{"compound": "m-hafnium oxide", "system": "substitutional Sr on the Hf site next to substitutional W on the Hf site (Sr_Hf–W_Hf), charge +1, spin 1/2, about C1 symmetry, nucleus: Hf with 7 O at 2.01 to 2.49 Å, 2.03 Å from the atom with the most spin", "method": "r²SCAN on HSE06 geometries", "remark": "this charge is never the stable one; the isotropic part lacks core polarization", "isotropic hyperfine coupling constant of ¹⁷⁷Hf [MHz]": -20.3, "¹⁷⁷Hf dipolar HFC A_dip (A∥ = A_iso + 2A_dip) [MHz]": -0.80}